Calculated properties

Task: estimate the HSE12 result for a film with its surfaces parallel to the (001) planes of Pd4Au5 (about 12 Å thick ({100} on the underlying cubic axes)).
Answer: vacuum work function 5.16 eV

Task: estimate the DFT (r2SCAN) result for the (11-20) surface of V3CrAl2C2 (P3m1) (5.7 Å film) (remark: doubtful).
Answer: density of states N(E) averaged over approximately E_F ± 0.2 eV 0.597 states/eV per atom, spin polarization P close to the Fermi level 10.79 % and maximum spin magnetic moment on a single atom 2.740 μB

Task: estimate the hybrid DFT (HSE06) result for a RhNiCuGa(110) slab (#216) (8.2 Å film) (remark: doubtful: it includes the strain energy of another functional's geometry).
Answer: E_surf 1.80 J/m^2

Q: What does optPBE-vdW give for an Ag-on-Ru substitution (next to 11 Cu and 1 Ru) in Ru3Cu8 (#12) (1 in 9) (remark: doubtful: it includes the strain energy of another functional's geometry)?
A: The substitution energy is -0.37 eV.

Q: What does MACE-MPA-0 (machine-learned potential) give for ScPtPdIn (#216)?
A: The average volume per atom is 17.9 Å³/atom.

Q: What does DFT (r2SCAN) give for the (010) surface of Sc5S6 (C2/m) (16.3 Å film)?
A: The density of states N(E) averaged over approximately E_F ± 0.2 eV is 0.450 states/eV per atom.

Q: What does PBEsol+SOC give for a neutral vacancy on the Al sublattice (site 1 of 3) in In2GaAl3P6 (#6) (24-atom cell) (remark: doubtful: the moment doesn't fit the electron count, so bands are partly filled on this k-mesh)?
A: The net spin magnetic moment per cell is 0.604 μB, the maximum spin magnetic moment on a single atom is 0.182 μB and the highest atom-resolved orbital moment m_L in absolute value is 0.001 μB.

Task: estimate the PET-OMAD-S (machine-learned potential) result for Hf substituting for Zr in Zr2WGe2 (P4/mbm) (1 in 12).
Answer: substitution energy 0.19 eV

Q: What does revTPSS give for a neutral H interstitial in ε-Ti2N (P42/mnm) (24-atom cell, Ti-rich) (remark: doubtful: it includes the strain energy of another functional's geometry)?
A: The energy of formation is -0.53 eV.

Task: estimate the HISS result for an As-on-Sb substitution (site 4 of 4) in Sb4Te3 (#12) (1 in 24).
Answer: theoretical energy gap between occupied and unoccupied states 0.083 eV

Task: estimate the DFT (r2SCAN) result for a Ca2CuF8(100) slab (#12) (4.4 Å film).
Answer: IP 6.99 eV

Task: estimate the optPBE-vdW result for a film with its surfaces parallel to the (001) planes of CeSbTe (about 9 Å thick, with Se for the outermost Te).
Answer: net magnetic moment μ 0.28 Bohr magnetons per atom

Task: estimate the DFT (LDA) result for Al2BP3 (#44) (remark: doubtful: it includes the strain energy of another functional's geometry).
Answer: E_form -0.39 eV per atom

Q: What does PET-OMAD-S (machine-learned potential) give for V4Mo3 (R-3m)?
A: The lowest zone-centre optic mode frequency (negative when imaginary) is 155.4 cm⁻¹.

Q: What does DFT (r2SCAN) give for a Ru-on-Co substitution (site 1 of 5) in Fe3Co5 (#99) (1 in 20)?
A: The cell length a is 2.826 angstrom, the lattice parameter c is 11.42 angstrom, the average of the 8 shortest interatomic distances from the doping site is 2.502 angstrom and the change in average atomic volume is 1.080 %.

Q: What does MACE-MPA-0+D3(BJ) (machine-learned potential) give for TaSbO5 (#26) (remark: doubtful)?
A: The K_0 is 189 GPa.

Q: What does rev-vdW-DF2 give for Ga8Te5Se2S (Pm)?
A: The hole effective mass (harmonic mean over directions) is 0.196 m0 and the mixing energy relative to Ga8Te5Se3 and Ga8Te5S3 in the Pm structure is 1.729 meV atom⁻¹.

Task: estimate the DFT (r2SCAN) result for a neutral Al vacancy (next to 6 Al and 8 Sc) in Sc4IrAl3 (Pmmm) (32-atom cell).
Answer: mean outward relaxation of the nearest neighbours around the defect -0.038 angstrom and maximum host-atom displacement Δr_max 0.158 angstrom

Q: What does mBEEF give for RaFAt (#129) (remark: doubtful: it includes the strain energy of another functional's geometry)?
A: The E_form is -3.11 eV per atom.

Q: What does DFT (r2SCAN) give for the (110) surface of Zr2AuAg (P4/mmm) (6.5 Å film)?
A: The density of states N(E) averaged over approximately E_F ± 0.2 eV is 0.981 states/eV per atom.

Q: What does DFT (PBEsol) give for a Hg-on-In substitution in Y2IrIn (#123) (1 in 8)?
A: The density of states N(E) averaged over approximately E_F ± 0.4 eV is 0.585 states/eV per atom.

Q: What does DFT (r2SCAN) give for a Sr2HfBiO6(010) slab (#14) (11.9 Å film)?
A: The theoretical minimum vertical band gap is 2.023 eV.

Task: estimate the hybrid DFT (HSE06) result for Zn3HgSSeTe2 (#42) (remark: doubtful: it includes the strain energy of another functional's geometry).
Answer: mixing energy relative to Zn4SSeTe2 and Hg4SSeTe2 in the P-4m2 structure 6.247 meV atom⁻¹

Task: estimate the hybrid DFT (HSE06) result for a Ti-on-Mo substitution in wolframite-type nickel molybdate (#13) (1 in 8) (remark: not the ground state; doubtful: it includes the strain energy of another functional's geometry).
Answer: substitution energy 0.85 eV